DFT results

[LAK on r2SCAN geometries] amorphous InGaZnO4, O atom (bonded to 2 In and 2 Ga; 2.72 Å from the defect) at an O vacancy (charge +2; the missing O was bonded to 3 In and 1 Zn; nearest metals In at 2.2 Å, In at 2.4 Å, Zn at 2.5 Å, In at 2.5 Å and Zn at 3.1 Å) (remark: such values missed their lab check; a learned potential made the glass): oxygen-17 quadrupolar coupling C_Q = 2.07 MHz